Computed values

MoTi2Al in No. 225; r2SCAN+rVV10; enthalpy of formation: -0.36 eV per atom
HfTa2Nb2C5 in No. 166; GGA-PBEsol (remark: doubtful: it includes the strain energy of another functional's geometry); enthalpy of formation: -0.74 eV per atom
SiGe3 in P-4m2; r2SCAN+D3(BJ) (remark: doubtful: it includes the strain energy of another functional's geometry); enthalpy of formation: 0.01 eV per atom
VInAs in No. 5; GGA-PBEsol; enthalpy of formation: -0.01 eV per atom
AlBiO4 in No. 152; GGA-PBEsol; enthalpy of formation: -1.54 eV per atom
ReW3Se4Te4 in No. 156; SevenNet-0 (machine-learned potential) (remark: doubtful: it includes the strain energy of another functional's geometry); enthalpy of formation: -0.28 eV per atom
CdMg3S2Se2 in No. 35; r2SCAN+D3(BJ); enthalpy of formation: -1.37 eV per atom
ZrSnS4 in No. 12; PBE+D3(BJ); enthalpy of formation: -1.05 eV per atom
In2Al2AsSb3 in No. 160; LDA; enthalpy of formation: -0.13 eV per atom
Heusler LuCu2In; vdW-DF-C09 (remark: doubtful: it includes the strain energy of another functional's geometry); enthalpy of formation: -0.31 eV per atom
LuCrGe2 in No. 63; PET-OMat-S (machine-learned potential); enthalpy of formation: -0.21 eV per atom
Co3PdFe2 in P3m1; GGA-PBE; enthalpy of formation: 0.09 eV per atom
HfZrO4 in No. 7; r²SCAN (remark: doubtful: it includes the strain energy of another functional's geometry); enthalpy of formation: -3.84 eV per atom
V3Mn3Ga2N2 in P-4m2; GGA-PBEsol (remark: doubtful: it includes the strain energy of another functional's geometry); enthalpy of formation: -0.57 eV per atom
Pt2ReGa in No. 225; GGA-PBEsol; enthalpy of formation: 0.19 eV per atom
Ni3CoB4 in No. 6; PET-OMat-S (machine-learned potential); enthalpy of formation: -0.27 eV per atom